Computed values

| crystal | symmetry | system | theory | remark | result |
|---|---|---|---|---|---|
| ordered Sc₀.₁₂₅Al₀.₈₇₅N | Cm, no. 8 | Li replacing Sc (Li_Sc), ordered alloy | DFT (r2SCAN) | - | Bader charge of the Li atom in charge state +3 0.86 e; Bader charge of the Li atom in charge state 0 0.87 e; Bader charge of the Li atom in charge state -2 0.87 e |
| cubic SrTiO₃ | Pm3̄m, no. 221 | Li replacing Ti (Li_Ti) | DFT (r2SCAN) | this charge state isn't settled | Bader charge of the Li atom in charge state +1 0.89 e; Bader charge of the Li atom in charge state 0 0.89 e; Bader charge of the Li atom in charge state -3 0.90 e |
| cadmoselite (CdSe) | - | Li interstitial (Liᵢ) | r²SCAN+rVV10 | - | Bader charge of the Li atom in charge state +1 0.90 e |